Zn5Sc3 intermetallic (Cmmm) by DFT (LDA) -> density of states within about 0.2 eV of the Fermi level 0.503 states/eV per atom
AuHSe (P-1) by HSE06+D3(BJ) -> density of states within about 0.2 eV of the Fermi level 0.352 states/eV per atom
CeSi (Pnma), +1.6% uniaxial strain along [010] by rMS-RPBEl -> density of states within about 0.2 eV of the Fermi level 2.294 states/eV per atom, spin polarisation near the Fermi level 56.37 %, largest spin moment on one atom 0.737 μB
tungsten oxide WO3 (P6/mmm), using the UO3 cell parameters by DFT (PBEsol) -> density of states within about 0.2 eV of the Fermi level 0.146 states/eV per atom
PdAu5 intermetallic (C2/m), using the NiAu5 cell parameters by DFT (r2SCAN) -> density of states within about 0.2 eV of the Fermi level 0.263 states/eV per atom
Ca2LiGa3Al4 (P-4m2) by rVV10+SOC -> density of states within about 0.2 eV of the Fermi level 0.241 states/eV per atom
vanadium molybdenum nitride VMo5N3 (P3m1) by DFT (r2SCAN) -> density of states within about 0.2 eV of the Fermi level 0.598 states/eV per atom
WRuCu intermetallic (I4mm) by DFT (r2SCAN) -> density of states within about 0.2 eV of the Fermi level 0.904 states/eV per atom, mean Fermi velocity 2.209 10⁵ m/s
Ta2AuAl intermetallic (I4/mmm) by vdW-DF3-opt1 -> density of states within about 0.2 eV of the Fermi level 0.584 states/eV per atom, mean Fermi velocity 4.587 10⁵ m/s
cobalt ruthenium silicide Co2RuSi2 (R3m), using the Co2NiSi2 cell parameters by HISS -> density of states within about 0.2 eV of the Fermi level 0.222 states/eV per atom, spin polarisation near the Fermi level -20.77 %, largest spin moment on one atom 1.409 μB
TaMoAsP (Imm2) by DFT (LDA) -> density of states within about 0.2 eV of the Fermi level 0.403 states/eV per atom, mean Fermi velocity 4.562 10⁵ m/s
La3Ni2 intermetallic (I4/mmm) by DFT (PBEsol) -> density of states within about 0.2 eV of the Fermi level 1.233 states/eV per atom, shear modulus (Hill average) 11.09 GPa, Young's modulus (Hill average) 30.62 GPa, elastic constant C11 83.30 GPa, elastic constant C12 41.01 GPa, elastic constant C13 27.20 GPa
indium magnesium antimonide InMgSb (R3m), (0001) in-plane biaxial strain of -3.6% by rMS-RPBEl -> density of states within about 0.2 eV of the Fermi level 0.347 states/eV per atom
scandium telluride ScTe (P6_3/mmc), under biaxial strain of +2% in the (0001) plane, other dimensions fixed by DFT (LDA) -> density of states within about 0.2 eV of the Fermi level 0.562 states/eV per atom, energy relative to the unstrained cell 9.152 meV/atom, mean in-plane stress, positive in tension 2.956 GPa
Fe6GaCd intermetallic (P4/mmm), using the Fe6GaIn cell parameters by r2SCAN+SOC -> density of states within about 0.2 eV of the Fermi level 0.645 states/eV per atom, largest spin moment on one atom 2.770 μB, largest orbital moment on one atom, in size 0.053 μB
hcp In by WC -> density of states within about 0.2 eV of the Fermi level 0.465 states/eV per atom, mean Fermi velocity 13.29 10⁵ m/s
Ca2 Cu1 Ni3 Si1 Sn1 (P3m1), using the Ca2Ni3CuSiGe cell parameters by SOGGA -> density of states within about 0.2 eV of the Fermi level 0.534 states/eV per atom
niobium titanium molybdenum sulfide NbTiMoS6 (P3m1), under biaxial strain of +2% in the (0001) plane, other dimensions fixed by optB86b-vdW (remark: doubtful: the average over energy may be far from the value at the Fermi level itself, and can even change the other way) -> density of states within about 0.2 eV of the Fermi level 0.527 states/eV per atom
Ge9Sn (I-4), -0.8% biaxial strain in the (001) plane by PBEsol+SOC -> density of states within about 0.2 eV of the Fermi level 0.016 states/eV per atom
GeSbS (C2/m) by rev-vdW-DF2 -> density of states within about 0.2 eV of the Fermi level 0.192 states/eV per atom
aluminum tantalum selenide AlTaSe4 (P2/m) by optB88-vdW -> density of states within about 0.2 eV of the Fermi level 0.186 states/eV per atom
RuNiAl intermetallic (P3m1), using the CoNiAl cell parameters by DFT (LDA) -> density of states within about 0.2 eV of the Fermi level 0.941 states/eV per atom
Rh7Cd intermetallic (Fm-3m) by DFT (PBEsol) -> density of states within about 0.2 eV of the Fermi level 1.226 states/eV per atom, shear modulus (Hill average) 130.9 GPa, Young's modulus (Hill average) 335.9 GPa, elastic constant C11 377.3 GPa, elastic constant C12 198.4 GPa, elastic constant C44 168.9 GPa
titanium nickel arsenide TiNi5As (P4/mmm) by DFT (PBEsol) -> density of states within about 0.2 eV of the Fermi level 0.458 states/eV per atom
ScPdNiGa intermetallic (F-43m) by DFT (LDA) -> density of states within about 0.2 eV of the Fermi level 0.533 states/eV per atom, mean Fermi velocity 5.429 10⁵ m/s
Fe5Co2Sn intermetallic (I4/mmm) by hybrid DFT (HSE06) -> density of states within about 0.2 eV of the Fermi level 0.352 states/eV per atom, spin polarisation near the Fermi level -37.65 %, largest spin moment on one atom 3.282 μB
TiVGe2Si2 (F222) by DFT (LDA) -> density of states within about 0.2 eV of the Fermi level 0.355 states/eV per atom
C3 Si3 Sn2 (Amm2) by revTPSS -> density of states within about 0.2 eV of the Fermi level 0.311 states/eV per atom
NiAgCu2 intermetallic (P2/m), (100) in-plane biaxial strain of +2% by DFT (PBEsol) -> density of states within about 0.2 eV of the Fermi level 0.501 states/eV per atom, mean Fermi velocity 5.156 10⁵ m/s, energy relative to the unstrained cell 8.050 meV/atom, mean in-plane stress, positive in tension 5.178 GPa
La2Rh4GaAl3 intermetallic (P-4m2) by DFT (PBEsol) -> density of states within about 0.2 eV of the Fermi level 0.552 states/eV per atom, shear modulus (Hill average) 30.74 GPa, Young's modulus (Hill average) 85.14 GPa, elastic constant C11 172.9 GPa, elastic constant C12 91.01 GPa, elastic constant C13 102.4 GPa
quaternary Heusler CrFeCoGe (F-43m) by r2SCAN+rVV10 -> density of states within about 0.2 eV of the Fermi level 0.504 states/eV per atom, mean Fermi velocity 1.941 10⁵ m/s, spin polarisation near the Fermi level 93.67 %, shear modulus (Hill average) 74.31 GPa, Young's modulus (Hill average) 200.1 GPa, elastic constant C11 249.1 GPa
iron selenide Fe2Se3 (R-3), using the Fe2S3 cell parameters by DFT (PBEsol) -> density of states within about 0.2 eV of the Fermi level 0.977 states/eV per atom